Calculated properties

compound & case & functional & remark & Ead (negative = bound) [eV] \\
\hline
MoO2(acac)2 adsorbed on Mo(110) precovered with 9.1 NH per nm² & 1.75 nm² cell, acac: acetylacetonate & RPBE//rev-vdW-DF2 & the same calculation in rev-vdW-DF2 missed its lab check on clean surfaces; the layer rearranges into a higher form than its reference, and a lower one may exist; the layer has a lower arrangement that the search missed & -0.77 \\
O2 adsorbed on Ir(211) precovered with 1.6 (MeCp) per nm² & 1.82 nm² cell & optB88-vdW//rev-vdW-DF2 & the same calculation in rev-vdW-DF2 missed its lab check on clean surfaces; an adsorbed state may be short-lived & -2.70 \\